First-principles data

At the phonons alone in r2SCAN, at 300 K level, cubic ZrN shows an electronic mean free path ℓ at T = 300 K calculated with r²SCAN of 4.8 nm.
According to phonons alone in r2SCAN, at 300 K, fluorite-type CuAl₂ has an electronic mean free path ℓ at T = 300 K calculated with r²SCAN of 24.0 nm.
According to phonons alone in r2SCAN, at 300 K, PdCu5Zn6 (P-3m1) has an electronic mean free path ℓ at T = 300 K calculated with r²SCAN of 13.4 nm.
According to phonons alone in r2SCAN, at 300 K, Pt₃Ga₂ (No. 148) has an electronic mean free path ℓ at T = 300 K calculated with r²SCAN of 10.3 nm.
According to phonons alone in r2SCAN, at 300 K, Sc2Cu3Al5 (Cmc21) has an electronic mean free path ℓ at T = 300 K calculated with r²SCAN of 7.8 nm.
According to phonons alone in r2SCAN, at 300 K, TbGaAl (No. 187) has an electronic mean free path ℓ at T = 300 K calculated with r²SCAN of 6.8 nm.
According to phonons alone in r2SCAN, at 300 K, LiCuSb (No. 216) has an electronic mean free path ℓ at T = 300 K calculated with r²SCAN of 13.3 nm.
At the phonons alone in r2SCAN, at 300 K level, Ti₂BeB₃ (No. 44) shows an electronic mean free path ℓ at T = 300 K calculated with r²SCAN of 13.3 nm.
According to phonons alone in r2SCAN, at 300 K, Lu₃GaSe₂ (No. 139) has an electronic mean free path ℓ at T = 300 K calculated with r²SCAN of 8.4 nm.
According to phonons alone in r2SCAN, at 300 K, MgSn3Sb4 (Pm-3m) has an electronic mean free path ℓ at T = 300 K calculated with r²SCAN of 3.5 nm.
According to phonons alone in r2SCAN, at 300 K, Ti5B4C3 (R-3m) has an electronic mean free path ℓ at T = 300 K calculated with r²SCAN of 24.7 nm.
At the phonons alone in r2SCAN, at 300 K level, PbPt6O8 (Pm-3) shows an electronic mean free path ℓ at T = 300 K calculated with r²SCAN of 18.2 nm.